AlN, Cd incorporated on the Al sublattice, charge +1, spin 1, about C1 symmetry, nucleus: Al with 4 N at 1.88 to 1.89 Å, 3.81 Å from the atom with the most spin / HSE06 / ²⁷Al quadrupolar coupling constant -2.92 MHz / EFG asymmetry (Vxx − Vyy)/Vzz 0.60 / net unpaired spin inside the atomic Voronoi polyhedron 0.002 electrons / s-orbital spin population in the atom's PAW sphere -0.002 electrons / d contribution to the site's PAW-sphere spin magnetisation 0.005 electrons
θ-Al₂O₃, Si incorporated on the Al sublattice, charge 0, spin 1/2, on the Al site with 4 O at a mean 1.77 Å, about C1 symmetry, nucleus: Al with 6 O at 1.82 to 2.01 Å, 3.28 Å from the atom with the most spin / HSE06 (remark: this charge is never the stable one) / ²⁷Al quadrupolar coupling constant -5.15 MHz / EFG asymmetry (Vxx − Vyy)/Vzz 0.88 / net unpaired spin inside the atomic Voronoi polyhedron 0.017 electrons / s-orbital spin population in the atom's PAW sphere 0.009 electrons / p contribution to the site's PAW-sphere spin magnetisation 0.008 electrons / d contribution to the site's PAW-sphere spin magnetisation 0.003 electrons